Task: estimate the r2SCAN meta-GGA result for Br trapped at a vacancy of Ni in Ni3Al (Pm-3m) (Br next to 8 Ni and 4 Al) (remark: run without spin, though r2SCAN would give the crystal moments).
Answer: nearest Br–Ni separation 2.51 Å, nearest Br–Al separation 2.71 Å and Br–vacancy distance (vacancy on the nearest ideal Ni site) 0.00 Å

Q: What does r2SCAN meta-GGA give for Br trapped at a vacancy of Si in dinickel silicide (Pnma) (Br in 10-fold Ni coordination)?
A: The nearest Br–Ni separation is 2.36 Å and the Br–vacancy distance (vacancy on the nearest ideal Si site) is 0.09 Å.